At the HSE06 level, P on O's site in monoclinic HfO2 [P21/c] (on the O site with 3 Hf neighbours at a mean 2.08 Å, net spin 0 μB at charge +5 and 1 μB at charge +4, in a metastable form at charge +4) (remark: it has rearranged away from the named sites; one charge is never the lowest (negative U); such energies were too low in their lab check) shows a vertical emission energy if radiative (electron capture at charge +5) of 1.33 eV and a vertical photoionization energy (electron release from charge +4) of 5.16 eV. According to HSE06, an O vacancy in amorphous In-Ga-Zn oxide (In:Ga:Zn = 2:1:2) (mean over 3 sites with 1 In + 1 Ga + 1 Zn around the O site, Fermi level at the conduction band minimum, against ½O2) (remark: a learned potential made the glass; not checked against measurements) has a formation energy (charge +2) of 2.46 eV. According to r²SCAN, an In atom (neighbours O at 2.06, 2.10, 2.18, 2.21 and 2.24 Å; nearest metal Ga at 3.13 Å; 5.1 Å from the defect) at an O vacancy holding two H (charge +1; as one H on metal and a hydroxyl; the missing O was bonded to 1 In and 2 Ga; nearest metals Ga at 2.0 Å, Ga at 2.2 Å, In at 2.3 Å, Zn at 2.9 Å and Zn at 3.0 Å) in amorphous InGaZnO4 (a-InGaZnO4) (remark: not checked against measurements; a learned potential made the glass; it may ionize in a larger cell; this method's Ga and In couplings were 30 to 70% too small in two measured radicals; the isotropic part lacks core polarization; this form is never the stable one in HSE06) has an isotropic ¹¹⁵In hyperfine coupling of 311 MHz, a principal ¹¹⁵In hyperfine value (smallest in size) of 307 MHz, a principal ¹¹⁵In hyperfine value (middle in size) of 308 MHz and a principal ¹¹⁵In hyperfine value (largest in size) of 317 MHz. At the r2SCAN+rVV10//rev-vdW-DF2 level, H2(ads) → 2 H(ads) on Rh(111) with 11.9 preadsorbed O atoms per nm² (1.01 nm² surface supercell) (remark: the same calculation in rev-vdW-DF2 missed its lab check on clean surfaces' barriers; the slab's lower magnetic state isn't used) shows an activation barrier from the adsorbed reactant of 0.16 eV, a reverse activation barrier from the separately adsorbed products of 0.35 eV, an energy of the transition state relative to the gas-phase reactant of -0.14 eV and an energy of the transition state less that on the clean surface, both relative to the gas of 0.50 eV. At the HSE06 on r2SCAN+rVV10 geometries level, Y-substituted Al0.75Sc0.25N in the layered hexagonal phase, kept flat, with Y at 16.7% cation-site occupancy (film constrained in plane to the (0001) net of the wurtzite phase, equibiaxial strain +1%, alloy modeled by one Al28Sc12Y8N48 SQS) (remark: this method missed its lab check) shows a calculated band gap (counting any defect levels) of 2.4 eV. At the rev-vdW-DF2 level, a 5-layer stack of BN in Ab Ba Ab Ba Ab stacking (stacking listed bottom to top, anions in uppercase) (remark: not checked against measurements) shows a lattice constant (fixed at the lone layer's) of 2.509 Å, an interlayer binding energy (per interface) of 21.18 meV/Å², an electrostatic potential step (vacuum above minus below) of 0.0 mV and an out-of-plane 2D polarization (positive upward) of 0.000 pC/m. According to RPBE//r2SCAN+rVV10, the etch step (*O)2Si(OH)2 + HF(g) → (*O)SiF(OH)2 + *OH (HF breaking the Si-O back bond, with a neighbouring group of the surface as the proton's relay) on α-quartz SiO2(0001) with a geminal silanol density of 9.7 × 10^14 OH/cm² (surface unit cell of 1.44 nm²) (remark: not checked against measurements) has an adsorption energy before reaction (negative if bound) of -0.29 eV, a reaction energy (from the separated reactants to the product) of 0.79 eV and a reaction energy (from the separated reactants to the product, at the best site found) of 0.07 eV. According to RPBE-D3//r2SCAN+rVV10, CF adsorbed on fluorinated α-Al2O3(0001), with 15.3 bridging F per nm² (coverage 0.73 per nm², intact) (remark: not checked against measurements; at best metastable, as a reacted form is lower in r2SCAN+rVV10) has an adsorption energy (negative if bound) of -0.12 eV.